First-principles data

We ran DFT-r2SCAN on an O atom (bonded to 1 In, 1 Ga and 2 Zn; 3.71 Å from the defect) at an O vacancy holding one H (charge -1; as H on metal; the missing O was bonded to 2 In and 1 Ga; nearest metals In at 1.8 Å, Ga at 2.1 Å, In at 2.4 Å, In at 3.5 Å and Ga at 3.5 Å) in amorphous InGaZnO4 quenched at 270 K/ps (remark: such values missed their lab check; a learned potential made the glass; it may ionize in a larger cell; metals trap two of the electrons, and in HSE06 such forms are almost never as stable as charge +1; the sign means little, as η is near 1) and found that its ¹⁷O quadrupolar coupling constant C_Q is -2.42 MHz and its EFG asymmetry parameter η is 0.97.